At the RPBE-D3//r²SCAN+rVV10 level, RuCp2 adsorbed on Si(111), with one OH on each top Si atom (associative (non-dissociative) adsorption at 0.87 nm⁻²) (remark: not checked against measurements; an idealized termination) shows an adsorption energy, negative when adsorption is favourable of -0.57 eV.
At the rev-vdW-DF2 level, BH2OC(CF3)(CHC(CF3)(O)) on Rh(100) (remark: this method missed its lab check on binding energies; a lower, chelated state may have been missed; some starts fell apart, so it may be short-lived) shows an adsorption free energy in the harmonic approximation at 200 °C and 10 Pa of -1.25 eV, an adsorption free energy in the harmonic approximation at 300 °C and 10 Pa of -0.95 eV and an adsorption free energy in the harmonic approximation at 400 °C and 10 Pa of -0.66 eV.
At the PBEsol ΔSCF on r²SCAN+rVV10 geometries level, a C atom (in C5H8O2; bonded to 2 C and O) of reacted acetylacetone (enol) (turned into C6H11O2 (with CH3 from the slab, on Si)) on amorphous SiO2 surface with OSiMe3 and OH densities of 2.1 and 2.1 nm⁻², respectively (adsorbate coverage of 0.69 per nm²) (remark: its lab check passed, but had no case like this; one small patch, and a learned potential made the glass; the surface is metastable, as it has a lower form; other products may be lower) shows a C 1s binding energy (referenced to the vacuum level of the adsorbate-free surface, calibrated to one measured line) of 291.04 eV.
At the r²SCAN on HSE06 geometries level, Ca on Ga's site next to Fe on Ga's site in wurtzite GaN (P63mc) (charge 0, spin 2, about Cs symmetry, nucleus: Ca with 4 N at 2.21 to 2.28 Å, part of the defect, 3.15 Å from the atom with the most spin) shows a quadrupole coupling constant e²qQ/h of ⁴³Ca of -1.54 MHz and a N↑ − N↓ in the atom's Voronoi cell of 0.001 electrons.
According to HSE, Ca on Hf's site next to N on O's site in monoclinic HfO2 (P21/c) (charge -2, spin 1/2, on the O site with 4 Hf at a mean 2.20 Å, about C1 symmetry, nucleus: Ca with 6 O at 2.18 to 2.36 Å and 1 N at 2.48 Å, part of the defect, 2.48 Å from the atom with the most spin) (remark: the isotropic part lacks core polarization) has an A_iso(⁴³Ca) of -7.57 MHz and an anisotropic ⁴³Ca hyperfine constant b (A∥ = a + 2b) of -2.66 MHz.
At the DD-PBE0 on HSE06 geometries level, a Mn_{Ge} center in germanium (Ge) (at the measured lattice, charge -2, spin 5/2, about Td symmetry, nucleus: Ge with 4 Ge at 2.44 to 2.45 Å, 6.19 Å from the atom with the most spin, mean of 12 alike) (remark: the isotropic part lacks core polarization) shows an isotropic hyperfine coupling A_iso of the ⁷³Ge nucleus of -2.05 MHz and an anisotropic ⁷³Ge hyperfine coupling constant b (A∥ = a + 2b) of -0.11 MHz.
At the rev-vdW-DF2 level, the reaction Co(acac)* → Co(CH3C(O)CC(CH3)O)* + H* on Co/Si-terminated CoSi2(110) (acac: acetylacetonate) (remark: this method missed its lab check; the surface itself rearranges; DFT didn't follow the whole path) shows a forward barrier Ea,fwd, referenced to the adsorbed reactant of 0.65 eV.
At the RPBE on r²SCAN geometries level, one impact of a neutral 25 eV Kr atom on Mo(110) with 0.5 ML O in threefold hollows, (2×1) (perpendicular incidence, aimed 0.1 Å off the highest Mo atom, path 1.77 Å from O (1.1 Å above the top) and 1.78 Å from O (1.1 Å above the top), substrate at 0 K, at maximum force on the projectile) (remark: not checked against measurements; one trajectory, not a mean) shows a relative potential energy (reference: substrate at rest, projectile far from the surface) of 15.53 eV.
According to r²SCAN, a free-standing 0.59 nm thick (001) film of TaAs (I41md) (4 atomic layers, unlike faces with the top one Ta-terminated, with 8.4 H atoms/nm² adsorbed in an ordered layer on the top face, 300 K, current along the less conductive in-plane <100> axis, by projection on atomic spheres) (remark: magnetic here, unlike the bulk, perhaps spuriously; functionals differ widely on its moments) has a relative contribution of adsorbed hydrogen to the ballistic conductance of 0.3 %, a proportion of the total ballistic conductance G_bal in atomic plane 1 from the top (a plane of tantalum) of 52.7 %, a proportion of the total ballistic conductance G_bal in atomic plane 2 from the top (a plane of arsenic) of 6.8 %, a proportion of the total ballistic conductance G_bal in atomic plane 3 from the top (a plane of tantalum) of 26.3 % and a proportion of the total ballistic conductance G_bal in atomic plane 4 from the top (a plane of arsenic) of 13.9 %.
According to HSE, a Ca_{Al} center in α-alumina (charge +1, spin 1, about C1 symmetry, nucleus: Ca with 6 O at 2.08 to 2.29 Å, part of the defect, 4.08 Å from the atom with the most spin) has a quadrupole coupling constant e²qQ/h of ⁴³Ca of 4.39 MHz, an EFG asymmetry parameter η of 0.50, a N↑ − N↓ in the atom's Voronoi cell of 0.028 electrons, a s-orbital spin population in the atom's PAW sphere of 0.007 electrons, an atomic p spin population ρp (PAW sphere) of 0.011 electrons and a Nd↑ − Nd↓ in the atom's PAW sphere of 0.014 electrons.
According to rev-vdW-DF2//r²SCAN+rVV10, Si2Cl6 on clean hexagonal La2O3(0001) (coverage 0.83 per nm², reacted: split into Si2Cl4 (on La and O) and 2 × Cl (on La), 2 Si-Cl bonds opened) (remark: not checked against measurements; other products may be lower) has a reactive chemisorption energy, gas-phase reference (negative = exothermic) of -4.01 eV.
At the HSE06 on r²SCAN geometries level, one excess Co atom in hydrogenated a-SiCN at 21 at.% H (EF at midgap) (remark: not checked against measurements; the glass is a bond-switching model; the guest binds to a flaw of the glass in some cells) shows a lowest-energy charge state of 0.00 e.
At the r²SCAN ΔSCF on r²SCAN+rVV10 geometries level, a C atom (in C4H10AlO; bonded to 3 H and Al) of reacted AlMe2(OiPr) (split into C4H10AlO (on Cu and O) and CH3 (on O)) on pristine Cu2O (111) facet (adsorbate coverage of 0.81 per nm²) (remark: not checked against measurements; another termination may be more stable; the surface is metastable, as it has a lower form; includes a rearrangement of the slab; other products may be lower) shows a C 1s BE shift from the gas-phase DMAI value for C with bonds to 3 H and Al of -1.05 eV, an initial-state part of the C 1s shift (relative to C bonded to 3 H and Al in gaseous AlMe2(OiPr)) of 0.36 eV and a ΔEFS(C 1s) relative to C bonded to 3 H and Al in gaseous AlMe2(OiPr) of -1.41 eV.
According to r²SCAN, an In atom (bonded to 5 O; 3.55 Å from the defect) at interstitial H (charge -1; as H on metal; nearest metals Zn at 1.6 Å, Zn at 1.7 Å, In at 3.1 Å, In at 3.4 Å and Zn at 3.4 Å) in amorphous phase of In-Ga-Zn-O with 5:1:6 cation stoichiometry (remark: such values missed their lab check, which had only other elements; a learned potential made the glass; usually not the lowest form at this charge; includes a lasting rearrangement of the glass) has a ¹¹⁵In NQCC (C_Q) of -210 MHz and an EFG asymmetry parameter η of 0.38.
According to LAK on r²SCAN geometries, an In atom (bonded to 5 O at 2.11 to 2.26 Å) in amorphous In-Ga-Zn oxide (In:Ga:Zn = 10:1:1) (defect-free, quenched sample 5) (remark: such values missed their lab check, which had only other elements; a learned potential made the glass) has a ¹¹⁵In NQCC (C_Q) of 146 MHz.
According to rev-vdW-DF2, Al(acac)I2 adsorbed on Al/Cu-terminated θ-CuAl2(101) (acac: acetylacetonate) (remark: some starts fell apart, so it may be short-lived) has a shortest adsorbate-to-substrate C–Cu bond distance of 2.07 angstrom, a shortest adsorbate-to-substrate O–Al bond distance of 1.87 angstrom, a maximum C-C bond length within the adsorbate of 1.52 angstrom, a r_max(Al–O), adsorbate-internal bonds of 1.86 angstrom, a r_max(C–O), adsorbate-internal bonds of 1.51 angstrom and a r_max(Al–I), adsorbate-internal bonds of 2.54 angstrom.